{"formula": "GaAlNBi", "sg": "Pmn2_1", "case": "biaxially strained by +3.6% in the (010) plane, cell otherwise fixed", "xc": "DFT-LDA", "density of states N(E) averaged over approximately EF ± 0.2 eV [states/eV per atom]": 0.304}
{"formula": "AuAsSe", "sg": "P21/m", "xc": "DFT-LDA", "density of states N(E) averaged over approximately EF ± 0.2 eV [states/eV per atom]": 0.396}
{"formula": "TlFe3Ge2", "sg": "P6/mmm", "xc": "r2SCAN meta-GGA", "remark": "not the ground state", "density of states N(E) averaged over approximately EF ± 0.2 eV [states/eV per atom]": 0.506, "spin polarisation near the Fermi level [%]": -29.46, "largest local magnetic moment (spin contribution) [Bohr magnetons]": 2.346}
{"formula": "Cr3Si", "sg": "Pm-3n", "case": "+1% biaxial strain in the (001) plane", "xc": "DFT (PBEsol)", "density of states N(E) averaged over approximately EF ± 0.2 eV [states/eV per atom]": 0.704, "strain energy [meV atom⁻¹]": 3.433, "average in-plane stress (tensile positive) [GPa]": 5.528}